Simulation summary

1. antimony (0001)–corundum-structured alumina (11−20) interface: r2SCAN+rVV10 (remark: this method failed a lab check: a work of adhesion's change between two substrates) contact angle 93 degrees
2. cobalt aluminide (110)–Ta-terminated ditantalum nitride (10−11) interface: r2SCAN+rVV10 contact angle 51 degrees
3. lead (001)–rutile-structured germanium dioxide (101) interface: r2SCAN+rVV10 (remark: this method failed a lab check: a work of adhesion's change between two substrates) contact angle 44 degrees
4. titanium nitride (001)–N-terminated molybdenum mononitride (11−20) interface: r2SCAN+rVV10 contact angle 86 degrees